First-principles data

* galena (PbS), (001) biaxial strain, ε∥ = +1.5%, ε⊥ = 0: GW (G0W0@PBE) theoretical lowest direct bandgap 0.902 eV; vs measured: unstrained PbS (rocksalt, Fm-3m): smallest direct gap = 0.41 eV (300 K)